r2SCAN-L predicts that Sc2SiSe (space group No. 166) has a formation energy of -1.26 eV per atom.
PBEsol predicts that TiCrIr6 (space group No. 123) has a formation energy of -0.46 eV per atom.
BEEF-vdW predicts that SrCaAu2Ga2 (space group P-3m1) has a formation energy of -0.66 eV per atom.
r2SCAN+D3(BJ) predicts that ordered LuSBr0.5I0.5 (space group No. 25) has a formation energy of -2.28 eV per atom.